## gaseous SiH(OEt), name: ethoxohydridosilicon
ωB97M-V//ωB97X-D3(BJ) results
E(cation, optimized) − E(cation, neutral geometry): -0.56 eV
anion relaxation energy (E_relaxed − E_neutral geometry): -0.13 eV

## gaseous SeO2Cl2, name: dichlorodioxoselenium
ωB97M-V//ωB97X-D3(BJ) results
E(cation, optimized) − E(cation, neutral geometry): -0.64 eV
anion relaxation energy (E_relaxed − E_neutral geometry): -1.53 eV

## gaseous AsCl3, name: arsenic trichloride
ωB97M-V//ωB97X-D3(BJ) results
E(cation, optimized) − E(cation, neutral geometry): -0.43 eV

## gaseous NiCl2(cod), name: dichloro(1,5-cyclooctadiene)nickel
ωB97M-V//ωB97X-D3(BJ) results
remark: spin-contaminated
energy of the optimised, rearranged cation relative to the vertically ionised molecule: -0.86 eV

## gaseous AlH2(NiPr2), name: (diisopropylamido)dihydridoaluminium
ωB97M-V//ωB97X-D3(BJ) results
E(cation, optimized) − E(cation, neutral geometry): -0.51 eV

## gaseous GaMe(SMe), name: (methanethiolato)(methyl)gallium
ωB97M-V//ωB97X-D3(BJ) results
E(cation, optimized) − E(cation, neutral geometry): -1.04 eV
anion relaxation energy (E_relaxed − E_neutral geometry): -0.46 eV

## gaseous P(tBu), name: (tert-butyl)phosphorus
ωB97M-V//ωB97X-D3(BJ) results
energy of the optimised, rearranged cation relative to the vertically ionised molecule: -1.47 eV
anion relaxation energy (E_relaxed − E_neutral geometry): -0.06 eV

## gaseous Te(NH2)(NEtMe), name: amido(ethylmethylamido)tellurium
ωB97M-V//ωB97X-D3(BJ) results
remark: the ion is at best metastable
E(cation, optimized) − E(cation, neutral geometry): -0.88 eV

## gaseous MoCp2Br2, name: dibromobis(cyclopentadienyl)molybdenum
ωB97M-V//ωB97X-D3(BJ) results
E(cation, optimized) − E(cation, neutral geometry): -0.21 eV
anion ΔE_relax (neutral geometry → loosely bound fragments): -1.43 eV

## gaseous InHCl2, name: dichlorohydridoindium
ωB97M-V//ωB97X-D3(BJ) results
E(cation, optimized) − E(cation, neutral geometry): -0.87 eV
anion relaxation energy (E_relaxed − E_neutral geometry): -1.30 eV

## gaseous MoCl5(NHMe), name: pentachloro(methylamido)molybdenum
ωB97M-V//ωB97X-D3(BJ) results
remark: the ion is at best metastable
E(cation, optimized) − E(cation, neutral geometry): -1.06 eV

## gaseous HfCpH3, name: (cyclopentadienyl)trihydridohafnium
ωB97M-V//ωB97X-D3(BJ) results
energy of the optimised, rearranged cation relative to the vertically ionised molecule: -1.89 eV
anion relaxation energy (E_relaxed − E_neutral geometry): -0.15 eV

## gaseous ZnCl2(SMe2), name: dichloro(dimethyl sulfide)zinc
ωB97M-V//ωB97X-D3(BJ) results
cation relaxation energy, E(relaxed) − E(at neutral geometry), for a cation in loosely bound fragments: -0.96 eV

## gaseous Si(nBu)Cl2, name: butyldichlorosilicon
ωB97M-V//ωB97X-D3(BJ) results
E(cation, optimized) − E(cation, neutral geometry): -1.40 eV
anion relaxation energy (E_relaxed − E_neutral geometry): -0.94 eV

## gaseous HfBr(NMe2)2, name: bromobis(dimethylamido)hafnium
ωB97M-V//ωB97X-D3(BJ) results
E(cation, optimized) − E(cation, neutral geometry): -0.20 eV
anion relaxation energy (E_relaxed − E_neutral geometry): -0.09 eV

## gaseous IrCp(C2H4)2, name: (cyclopentadienyl)bis(ethylene)iridium
ωB97M-V//ωB97X-D3(BJ) results
E(cation, optimized) − E(cation, neutral geometry): -0.63 eV